Computed values

Q: What does r2SCAN meta-GGA give for LaIrAuGe2 in P4/nmm?
A: The spectral width of the hyperbolic regime is 0.00 eV and the avg. Im ε_inter for λ from 800 to 2500 nm is 30.

Task: estimate the r2SCAN meta-GGA result for Ir1 Mn1 Rh2 S8 in P2/m.
Answer: net magnetic moment μ 0.00 Bohr magnetons per atom